DFT results

Task: estimate the DFT (r2SCAN) result for the Sr_Hf–W_Hf center in monoclinic HfO2 (#14) (charge state 0) (remark: such values missed their lab check).
Answer: O 1s E_B(defective) − E_B(pristine) in the initial-state picture for an atom 1.3 Å from the defect centre 0.63 eV, O 1s E_B(defective) − E_B(pristine) in the initial-state picture for an atom 1.4 Å from the defect centre 1.12 eV, O 1s E_B(defective) − E_B(pristine) in the initial-state picture for an atom 2.4 Å from the defect centre 1.23 eV, initial-state O 1s core-level binding-energy shift relative to the perfect crystal (single atom 2.7 Å from the defect center, lower value of the 2 inequivalent sites at that distance) -0.75 eV, O 1s BE shift vs. defect-free bulk in the initial-state approximation (single atom 2.7 Å from the defect centre, higher-valued of 2 environments at this distance) 0.12 eV and O 1s E_B(defective) − E_B(pristine) in the initial-state picture for an atom 2.8 Å from the defect centre -0.30 eV

Task: estimate the DFT (r2SCAN) result for Sr on Zr's site next to Ti on Zr's site in monoclinic ZrO2 (P21/c) (charge -2) (remark: such values missed their lab check).
Answer: initial-state O 1s core-level binding-energy shift relative to the perfect crystal (single atom 3.2 Å from the defect center, lower value of the 2 inequivalent sites at that distance) -0.90 eV, O 1s BE shift vs. defect-free bulk in the initial-state approximation (single atom 3.2 Å from the defect centre, higher-valued of 2 environments at this distance) -0.76 eV, O 1s E_B(defective) − E_B(pristine) in the initial-state picture for an atom 3.4 Å from the defect centre -0.98 eV, O 1s E_B(defective) − E_B(pristine) in the initial-state picture for an atom 3.5 Å from the defect centre -0.29 eV, initial-state O 1s core-level binding-energy shift relative to the perfect crystal (single atom 4.0 Å from the defect center, lower value of the 2 inequivalent sites at that distance) -0.69 eV and O 1s BE shift vs. defect-free bulk in the initial-state approximation (single atom 4.0 Å from the defect centre, higher-valued of 2 environments at this distance) -0.26 eV